formula	symmetry	theory	high-frequency dielectric constant with the band gap corrected to the HSE06 value	total (electronic + ionic) dielectric constant with the gap shifted to that of HSE06
indium monosulfide	#194	PBEsol, with the gap widened to HSE06's	6.1	8.7